| compound | symmetry | system | theory | remark | result |
|---|---|---|---|---|---|
| ordered Cd0.25Hg0.75Te | No. 121 | neutral vacant Cd site, 32-site supercell | PBEsol | - | calculated HOMO-LUMO energy gap ΔEHL 0.000 eV |
| titanium(II) sulfide (TiS) | No. 109 | Zr-for-Ti substitution, substitution level 1/18 | HSE06 | - | calculated HOMO-LUMO energy gap ΔEHL 0.192 eV; calculated maximum gap around the Fermi energy 0.202 eV |
| FePSe | No. 14 | neutral vacant Fe site, 48-site supercell | HSE06 | doubtful: the cells may differ in a second way, such as a distortion that only some of them made, so their differences needn't come from the stated change | calculated HOMO-LUMO energy gap ΔEHL 0.789 eV |
| hexagonal uranium(V,VI) oxide | - | Hf-for-U substitution, with 11.1% hafnium | HSE06 | - | calculated HOMO-LUMO energy gap ΔEHL 2.598 eV; net spin magnetisation per cell 4 μ_B; largest local spin magnetic moment μ_spin 0.839 μ_B |
| CuGaSi2O6 | R3 | - | HSE06 | - | calculated HOMO-LUMO energy gap ΔEHL 2.432 eV |
| GaAl6PAs6 | No. 160 | neutral Al interstitial, 42-site supercell | HSE06 | - | calculated HOMO-LUMO energy gap ΔEHL 0.000 eV |
| YSc5AlN7 | Cm | C substituting for N (site 2 of 7), 1 in 14 | PBEsol | doubtful: it relaxed to a cell whose proportions differ from the given one's by over 8% | calculated HOMO-LUMO energy gap ΔEHL 0.000 eV |
| SnSb2Te4 | No. 166 | Cr-for-Sb substitution, substitution level 1/8 | OFR2 | - | calculated HOMO-LUMO energy gap ΔEHL 0.181 eV |
| Ti2Si3C5 | No. 119 | Ta-for-Ti substitution, substitution level 1/10 | HSE06 | - | calculated HOMO-LUMO energy gap ΔEHL 0.000 eV |
| zinc-blende titanium monocarbide | - | neutral Cu interstitial, 54-site supercell | HSEsol | - | calculated HOMO-LUMO energy gap ΔEHL 0.000 eV; largest local spin magnetic moment μ_spin 0.040 μ_B |
| Ta3Nb2V2N7 | P3m1 | - | N12 | - | calculated HOMO-LUMO energy gap ΔEHL 0.000 eV |
| Ga6NP3As2 | No. 6 | - | LDA | - | calculated HOMO-LUMO energy gap ΔEHL 0.000 eV |
| Na4RuH6 | R-3c | Re substituting for Ru, 1 in 4 | DD-PBE0 | - | calculated HOMO-LUMO energy gap ΔEHL 2.659 eV; net spin magnetisation per cell 1 μ_B; largest local spin magnetic moment μ_spin 0.944 μ_B |
| GeSb2Se2Te2 | Cm | As substituting for Te (next to 3 Sb), 1 in 12 | HSE06 | - | calculated HOMO-LUMO energy gap ΔEHL 0.000 eV |
| Pb3TiO5 | No. 4 | Ag-for-Pb substitution (site 2 of 3), with 16.7% silver | DD-r2SCANH | - | calculated HOMO-LUMO energy gap ΔEHL 0.000 eV |
| Sc2VAlO6 | No. 146 | - | HSE06 | - | calculated HOMO-LUMO energy gap ΔEHL 3.039 eV; largest local spin magnetic moment μ_spin 1.623 μ_B |
| Sn2Si4C5Ge | No. 3 | neutral vacant C site (site 2 of 3), 48-site supercell | r2SCAN | - | calculated HOMO-LUMO energy gap ΔEHL 0.133 eV |
| SbAsTe3 | Pnma | Si substituting for As, 1 in 8 | HSE06+D3(BJ) | - | calculated HOMO-LUMO energy gap ΔEHL 0.000 eV |
| stannite Cu2ZnGeTe4 | - | Pd-for-Cu substitution, with 12.5% palladium | HSE06 | - | calculated HOMO-LUMO energy gap ΔEHL 0.000 eV |
| pyrite-type palladium dinitride | - | Ag-for-Pd substitution, substitution level 1/8 | PBEsol | - | calculated HOMO-LUMO energy gap ΔEHL 0.000 eV |
| Sb3Te2S | No. 164 | neutral B interstitial, 48-site supercell | r2SCAN+D4 | doubtful: the moment doesn't fit the electron count, so bands are partly filled on this k-mesh | calculated HOMO-LUMO energy gap ΔEHL 0.000 eV |
| SbTe | P-3m1 | - | r2SCAN+rVV10 | - | calculated HOMO-LUMO energy gap ΔEHL 0.091 eV |
| ordered WSe1.5Te0.5 | No. 187 | As-for-Se substitution (site 3 of 3), substitution level 1/18 | LDA | - | calculated HOMO-LUMO energy gap ΔEHL 0.000 eV |
| PbSnS2 | No. 166 | - | r2SCAN+rVV10 | - | calculated HOMO-LUMO energy gap ΔEHL 0.021 eV |